Computed values

According to hybrid DFT (HSE06), interstitial C in beta-Ga2O3 in C2/m (with the pure elements as reservoirs) (remark: a lower state may be missing; not checked against measurements) has a formation energy with Fermi level at valence band top (charge -2) of 12.85 eV. According to one-shot HSE06 on r2SCAN+rVV10 orbitals and geometries, an antipolar Pbca Hf$_{0.5}$Zr$_{0.5}$O$_{2}$ (001) slab in vacuum (6 cation layers) (indexed on a 10.0 × 5.2 × 5.1 Å cell, Hf and Zr in alternate planes, bare, doped with 1 Ti for Hf per 53 Å² cell, dopants in the outermost cation layer) (remark: not checked against measurements) has a solution energy (taking up rutile TiO2 and giving off monoclinic HfO2) of -0.581 eV per Ti.